Simulation summary

1. orthorhombic GeMn2Pd4Si in Amm2, 1 + 1 superlattice: MACE-MPA-0 (machine-learned potential) bulk modulus 125 GPa
2. orthorhombic Cu3FeS2Se2 in Cmm2, 1 + 1 superlattice: DFT-r2SCAN bulk modulus 39 GPa
3. hexagonal As4BaSrZr2 in P-6m2, 1 + 1 superlattice: SevenNet-0 (machine-learned potential) bulk modulus 57 GPa
4. Ag2Sb2TeSe in P21/c, 2 + 2 superlattice: PET-OMat-S (machine-learned potential) bulk modulus 33 GPa